First-principles data

| compound | symmetry | functional | result |
|---|---|---|---|
| Y3HgCd3Ga2 | P-62m | r2SCAN | Im ε_inter at ħω = 0.5 eV 38; Im ε_inter at ħω = 0.75 eV 30; Im ε_inter at ħω = 1 eV 23; Im ε_inter at ħω = 1.25 eV 24; Im ε_inter at ħω = 1.5 eV 24; Im ε_inter at ħω = 2 eV 25 |
| GaPO4 | No. 9 | r²SCAN shifted to the HSE06 gap | photon energy at which the direct absorption coefficient reaches 1 μm⁻¹ 7.46 eV; calculated offset of the absorption onset above the band gap 0.88 eV; photon energy at which the direct absorption coefficient reaches 10 μm⁻¹ 8.06 eV; direct absorption coefficient at 589 nm 0.00 per μm; ideal PCE at 0.5 μm absorber thickness (direct transitions only) 0.0 % |
| AgAu2In2 | No. 127 | r2SCAN | average Bader volume of Ag 20.7 Å^3; average Bader volume of Au 22.8 Å^3; average Bader volume of In 18.5 Å^3 |
| Sc12Ni5In | No. 71 | r2SCAN | unscreened free-carrier plasma energy ħω_p 1.75 eV; minimum unscreened plasma energy over polarizations 1.42 eV; lowest plasmon frequency 13.19 eV; localized surface plasmon resonance quality factor −ε_1/ε_2 at 633 nm 0.16; absorptance averaged over the solar spectrum in the opaque limit 43 %; T_lum (film thickness 10 nm) 28 % |